DFT results

With r2SCAN, we obtain for Co2ZnGe (space group Cmmm) a DOS within ~0.4 eV of E_F of 0.574 states/eV per atom and a highest Gamma-point phonon wavenumber of the calculated cell of 282.4 cm-1. With HSE06, we obtain for Ta3AlC2 (space group P63/mmc) (at 16 GPa) a DOS within ~0.4 eV of E_F of 0.101 states/eV per atom. Calculations on Nb2Ta3TiN6 (space group R32) with r2SCAN yield a DOS within ~0.4 eV of E_F of 0.274 states/eV per atom. With LDA, we obtain for Zn4W2Ti5Hf (space group I4/mmm) a DOS within ~0.4 eV of E_F of 0.875 states/eV per atom. Calculations on Os2Ca2Si2C (space group C2/m) with LDA yield a DOS within ~0.4 eV of E_F of 0.367 states/eV per atom. With MS1, we obtain for Al3Mo8B (space group P422) a DOS within ~0.4 eV of E_F of 0.661 states/eV per atom. Calculations on Nb2VZr (space group Imm2) with r2SCAN yield a DOS within ~0.4 eV of E_F of 1.186 states/eV per atom, a spin polarization near the Fermi level of -1.20 %, a largest atomic spin magnetic moment of 2.295 μB and a ΔE_mix vs. Fd-3m VNb and Fd-3m ZrNb of -16.06 meV atom⁻¹. Calculations on InAu (space group P4/nmm) with optB88-vdW yield a DOS within ~0.4 eV of E_F of 0.360 states/eV per atom. Calculations on HfTaGe (space group P4/nmm) with mBEEF yield a DOS within ~0.4 eV of E_F of 0.370 states/eV per atom. Calculations on Al4Ir5RuMo2 (space group I4/mmm) (uniaxial [100] strain of -1.6%) with LDA yield a DOS within ~0.4 eV of E_F of 0.332 states/eV per atom. With optPBE-vdW, we obtain for AgCoHf4 (space group P4/mmm) a DOS within ~0.4 eV of E_F of 0.699 states/eV per atom, a spin polarization near the Fermi level of -6.52 % and a largest atomic spin magnetic moment of 0.589 μB. Calculations on Y6Pd2LiHg3 (space group I4mm) with HSE06 yield a DOS within ~0.4 eV of E_F of 0.527 states/eV per atom. Calculations on Ca3NbO4 (space group P2/c) with HISS yield a DOS within ~0.4 eV of E_F of 0.097 states/eV per atom. With r2SCAN, we obtain for ScPtNiIn (space group I-4m2) a DOS within ~0.4 eV of E_F of 0.558 states/eV per atom and a highest Gamma-point phonon wavenumber of the calculated cell of 251.3 cm-1. Calculations on WCr2 (space group Fmmm) with WC yield a DOS within ~0.4 eV of E_F of 0.735 states/eV per atom. Calculations on Nb2Ti2SeS (space group Imma) (sheared by +3.38% between the [010] and [001] axes) with LDA yield a DOS within ~0.4 eV of E_F of 0.626 states/eV per atom, an E_strained − E_unstrained of 2.417 meV atom⁻¹ and a shear stress component of 1.322 GPa. Calculations on HgSr (space group Pm-3m) with LDA yield a DOS within ~0.4 eV of E_F of 0.653 states/eV per atom. Calculations on Sn3Ge2Si7 (space group Cm) with LDA yield a DOS within ~0.4 eV of E_F of 0.112 states/eV per atom. With HSE06, we obtain for Pt3Si (space group C2/m) a DOS within ~0.4 eV of E_F of 0.196 states/eV per atom. With r2SCAN, we obtain for MoNbHf4 (space group Cmmm) a DOS within ~0.4 eV of E_F of 1.031 states/eV per atom, a highest Gamma-point phonon wavenumber of the calculated cell of 212.2 cm-1 and a ΔE_mix vs. Cmmm Hf5Mo and Cmmm Nb5Mo of 75.01 meV atom⁻¹. With HSE06, we obtain for Y2La2O (space group P4/mmm) a DOS within ~0.4 eV of E_F of 0.747 states/eV per atom and a highest Gamma-point phonon wavenumber of the calculated cell of 361.3 cm-1. Calculations on Al6Pt5Ru (space group C2/m) with optB88-vdW yield a DOS within ~0.4 eV of E_F of 0.349 states/eV per atom. With r2SCAN, we obtain for Ga2Al2YSr (space group Imm2) a DOS within ~0.4 eV of E_F of 0.464 states/eV per atom and a highest Gamma-point phonon wavenumber of the calculated cell of 324.9 cm-1. With WC, we obtain for SnZn4AuCuLa2Ge (space group Amm2) a DOS within ~0.4 eV of E_F of 0.405 states/eV per atom. Calculations on CoS (space group F-43m) with v2-sregTM yield a DOS within ~0.4 eV of E_F of 1.063 states/eV per atom. Calculations on CaZn2Al2 (space group Fmmm) with SOGGA yield a DOS within ~0.4 eV of E_F of 0.352 states/eV per atom. With HSE06, we obtain for InAlTi6N2 (space group Fm-3m) a DOS within ~0.4 eV of E_F of 0.758 states/eV per atom, a highest Gamma-point phonon wavenumber of the calculated cell of 609.5 cm-1 and a ΔE_mix vs. Pm-3m Ti3InN and Pm-3m Ti3AlN of 8.475 meV atom⁻¹. Calculations on InNb3 (space group P4/mmm) with HSE06 yield a DOS within ~0.4 eV of E_F of 0.468 states/eV per atom. With PBEsol, we obtain for Nb3WO8 (space group Pm-3m) (+2.4% uniaxial strain along [111]) a DOS within ~0.4 eV of E_F of 1.038 states/eV per atom, an E_strained − E_unstrained of 2.162 meV atom⁻¹ and a uniaxial stress (tension positive) of 3.749 GPa. With HISS, we obtain for Pd8Pt2NbTa (space group C2/m) a DOS within ~0.4 eV of E_F of 0.380 states/eV per atom. Calculations on RuPtNiAl3 (space group P4mm) with optB88-vdW yield a DOS within ~0.4 eV of E_F of 0.316 states/eV per atom. Calculations on In3NiSr (space group Fmm2) with r²SCAN+rVV10 (remark: doubtful) yield a DOS within ~0.4 eV of E_F of 0.495 states/eV per atom.